Simulation summary

When PtF₃* → PtF₂* + F* on Pt(111) is calculated with rev-vdW-DF2, the d_TS(Pt-F), breaking bond is 2.33 Å, the ν‡ (magnitude of the imaginary frequency, fixed slab) is 95 cm-1, the Bader charge on the adsorbate in the transition state (net) is -0.91 e and the ZPE correction to the forward barrier is -0.03 eV.

When W(NtBu)2(NMe2)2 adsorbed on bare In0.5Ga0.5As(110) (molecular adsorbate, areal density 0.51 nm⁻²) is calculated with r2SCAN+rVV10 (remark: the alloy is an ordered stand-in), the shortest adsorbate–surface N–In distance is 2.35 Å, the maximum adsorption-induced W–N bond length change is 0.116 Å and the maximum adsorption-induced C–N bond length change is 0.031 Å.

When the band of the skeletal bend at N bonded to two C and two Ir (mixed with the skeletal bend at Ir bonded to 9 Ir and N; the 3rd highest in wavenumber of 3 such; one mode per cell) at the reacting site before the step SiMe3* → SiMe2* + Me* (earlier: SiMe3(NMe2) dissociates at its bond to NMe2) on clean Ir(111) (computational cell 1.0 nm² in area) is calculated with DFT-PBEsol (remark: not checked against measurements), the infrared intensity per cell for polarization perpendicular to the surface is 0.0 km/mol.

When hafnium on the aluminum site (Hf_Al) in Al₃Nb in I4/mmm, no. 139 (energetically preferred site among the inequivalent ones) is calculated with PBEsol on r2SCAN geometries (remark: not checked against measurements), the heat of solution of hafnium (references: bulk Hf and bulk Al) is 0.85 eV.

When a PKA on the Sb sublattice of GaSb in F-43m, no. 216 (T = 0 K, N = 144 atoms, CN = 4 (Ga), PKA direction [0.75 0.4 1], 54° off the PKA→Ga bond vector, impact parameter b = 1.4 Å to Sb 4.1 Å ahead) is calculated with r2SCAN molecular dynamics (remark: not checked against measurements), the total formation energy of the relaxed defects left by a recoil of 13.1 eV is 1.40 eV and the total formation energy of the relaxed defects left by a recoil of 14.3 eV is 5.33 eV.

When N-decorated O vacancy near the interface of amorphous HfO₂ on amorphous InGa₃Zn₂O₈ (at a depth of 1.4 Å in amorphous InGa₃Zn₂O₈ from interface 1) is calculated with DFT-r2SCAN (remark: one site in one model; a metastable level in HSE06; the glass itself may hold the carrier; includes a wider rearrangement of the stack; an unsure charge correction; the same calculation in HSE06 missed its lab check), the +2/+1 CTL referenced to the VBM of amorphous InGa₃Zn₂O₈ is 1.35 eV.

We ran r2SCAN+rVV10 on the reaction Ge2H6(g) + Cl* → GeH3* + GeH3Cl(g) (exchange with a surface group; the two bonds swap partners) at a surface Ge atom on (2×1) phase of Cl-covered Ge(001) (slab model with a 2.56 nm² lateral cell) (remark: not checked against measurements) and found that its precursor-state adsorption energy before reaction (negative = bound) is -0.24 eV, its energy change on going from the separated reactants to the separated products is -0.35 eV, its energy change from separated reactants to products still adsorbed on the surface is -0.55 eV and its energy cost of desorbing the gaseous product from the surface is 0.19 eV.

We ran DFT-HSE06 on a zinc–magnesium defect pair (Zn_Ga–Mg_Ga) in β-Ga₂O₃ in C2/m, no. 12 (charge -1, spin 1/2, on the Ga site with 4 O at a mean 1.84 Å and the Ga site with 6 O at a mean 2.00 Å, about C1 symmetry, nucleus: Ga with 4 O at 1.83 to 1.87 Å, 3.36 Å from the atom with the most spin) (remark: the isotropic part lacks core polarization) and found that its gallium-69 hyperfine parameter along the principal axis of weakest coupling is -13.5 MHz, its intermediate-magnitude principal value of the ⁶⁹Ga hyperfine tensor is -14.7 MHz and its gallium-69 hyperfine parameter along the principal axis of strongest coupling is -15.0 MHz.